Computed values

crystal & symmetry & theory & elastic constant C44 [GPa] & elastic constant C55 [GPa] & elastic constant C66 [GPa] \\
\hline
Bi3InS6 & Cmc2_1, no. 36 & r2SCAN+rVV10 and r2SCAN & 19.3 & 12.6 & 12.9 \\